Calculated properties

* β-N4Si3 (P63/m, no. 176), Tc-for-Si substitution (Tc_Si), charge state +1, S = 1, approximately Cs symmetry: r2SCAN on HSE06 geometries sum of N atomic spin populations 0.56 electrons, sum of Si atomic spin populations 0.10 electrons, sum of Tc atomic spin populations 1.34 electrons
* monoclinic O2Zr, N–N defect pair (N_O–N_O), q = -1, S = 1/2, 4-fold and 4-fold coordinated O sites with mean Zr–O distances of 2.21 and 2.21 Å, approximate Ci symmetry: r2SCAN on HSE06 geometries (remark: this charge is never the stable one) sum of N atomic spin populations 0.83 electrons, sum of O atomic spin populations 0.13 electrons, sum of Zr atomic spin populations 0.04 electrons